A sheet of Y2C2IBr was studied in PET-OMAD-S (machine-learned potential), where its alloy formation energy referenced to the corresponding YCBr and YCI sheets equals 0.793 meV/atom.